Calculated properties

Calculations on the (110) surface of intermetallic RuRhAl2 in P4/mmm (6.3 Å slab) with r²SCAN yield a density of electronic states g(E) within roughly 0.2 eV on either side of the Fermi level of 0.668 states/eV per atom.

With HSE06@PBE, we obtain for the (100) surface of CsO3Cl in Pmn2_1 (6.6 Å slab) an IP of 7.42 eV.

With GGA-PBE, we obtain for a (001) film of CsI (about 8 Å thick, with Tl for the outermost Cs) an IP of 5.77 eV.

Calculations on the (11-20) surface of InGaNSb in R3m (7.8 Å slab) with GGA-PBEsol yield an E_surf of 0.34 J m-2.

Calculations on a neutral Si vacancy (next to 4 Sn) in Sn2SiGe3 in P3m1 (36-atom cell) with AM05 (remark: doubtful) yield a net magnetic moment of the simulation cell (spin only) of 0.222 Bohr magnetons and a maximum local spin moment of 0.032 Bohr magnetons.

With GGA-PBE, we obtain for the (11-20) surface of CdSiNSb in P3m1 (3.9 Å film) an electron affinity (EA) of 3.27 eV.

With r²SCAN, we obtain for the (100) surface of Pb2SnSe3 (lead tin selenide) in Immm (10.7 Å slab) an E_surf of 0.45 J m-2.

With HSE06@PBE, we obtain for the (111) surface of PbF2 (lead fluoride) in Fm-3m (3.5 Å slab) an electron affinity (EA) of 3.06 eV.

Calculations on copper incorporated on the magnesium sublattice in perovskite KMgF3 in Pm-3m (1/8 substitution) with r²SCAN yield an a-axis length of 3.987 Å, a doped-site bond distance d_avg, averaged over the 6 nearest neighbours of 2.013 Å and a change in average atomic volume of 0.456 %.

Calculations on the (100) surface of ordered W0.2Mo0.8 in C2/m (12.9 Å slab) with BLYP yield a density of electronic states g(E) within roughly 0.2 eV on either side of the Fermi level of 0.741 states/eV per atom.

With r²SCAN, we obtain for a neutral Ta-on-Nb antisite in Ta2NbN3 in P-62c (36-atom cell, from the pure elements) (remark: doubtful: it includes the strain energy of another functional's geometry) an E_f of -0.05 eV.

Calculations on the (010) surface of SnGeSb2Te5 in Cm (9.3 Å film) with r²SCAN yield an E_vac − EF of 4.75 eV.

Calculations on ordered TiSn0.5Si0.5O4 in I-4m2 with PBE+U+D3(BJ)-ATM yield a reciprocal of the direction-averaged inverse hole effective mass of 1.429 m0.

Calculations on aluminum incorporated on the mercury sublattice in potarite (PdHg) in P4/mmm (1/16 substitution) with GGA-PBE yield a density of electronic states g(E) within roughly 0.4 eV on either side of the Fermi level of 0.309 states/eV per atom.

Calculations on N substituting for O (4-fold site) in M'-YTaO4 in P2/c (1 in 16) with GGA-PBE yield a substitutional energy of 5.20 eV.

With LAK, we obtain for the (010) surface of ordered Mg0.25Cd0.25Zn0.5Te in Cm (8.8 Å slab) (remark: doubtful: it includes the strain energy of another functional's geometry) an E_surf of 0.30 J m-2.